DFT results

Compound; Space group; Theory; Remark; Formation energy [eV/atom]
CuK2P2Rb3; No. 166; DFT (PBEsol); -; -0.25
As2Ga5N3; No. 5; DFT (PBEsol); -; -0.29
AlN6Sc5; No. 65; DFT (r2SCAN); -; -2.01
Fe2Pt3Ni; P4/mmm; DFT (PBEsol); -; -0.17
IrNi5; No. 189; hybrid DFT (HSE06); doubtful: it includes the strain energy of another functional's geometry; -0.01
InPd2Ti; No. 194; PET-OMat-S (machine-learned potential); -; -0.50
CuPd2Pt; No. 63; r2SCAN-L; doubtful: it includes the strain energy of another functional's geometry; -0.05
Co3IrRu; No. 44; SevenNet-0 (machine-learned potential); -; 0.06
Co8Ga2MnV5; No. 38; DFT (r2SCAN); -; -0.25
Hg3Se4Te2Zn3; No. 8; PET-OMat-S (machine-learned potential); -; -0.37
TiBiSe2; P-6m2; hybrid DFT (HSE06); doubtful: it includes the strain energy of another functional's geometry; -0.88
β-Cl3CrRb; -; hybrid DFT (HSE06); not the ground state; -1.75
AlCu12Li3; No. 229; DFT (r2SCAN); -; -0.06
Hf3In8Zr3; No. 38; DFT (r2SCAN); -; -0.19
CaCoNiSi2; No. 119; DFT (r2SCAN); -; -0.58
ZrNbSn2Te7Se; Pm; BEEF-vdW; doubtful: it includes the strain energy of another functional's geometry; -0.38